RPBE run on a single Mo adatom on Cu(100) with Zr in a quarter of its top layer (remark: the same calculation in r2SCAN+rVV10 missed its lab check on metal adatoms; the adatom is metastable, as it's lower once it enters or rearranges the surface; functionals disagree on its spin; the added element's arrangement is assumed) finished: adatom adsorption energy E_ads (gas-phase atom as zero, negative if bound) = -3.165 eV